{"compound": "low-density a-InGaZnO4 (ρ = 5.24 g/cm³)", "system": "O atom (bonded to 2 In and 1 Zn; 2.69 Å from the defect) at interstitial H (charge -1; as a hydroxyl; nearest metals Zn at 2.4 Å, In at 2.7 Å, Zn at 2.8 Å, In at 2.9 Å and In at 2.9 Å)", "method": "HSE06 on r2SCAN geometries", "remark": "such values missed their lab check; a learned potential made the glass; it may ionize in a larger cell; metals trap two of the electrons, and in HSE06 such forms are almost never as stable as charge +1", "quadrupole coupling C_Q of ¹⁷O [MHz]": 3.85}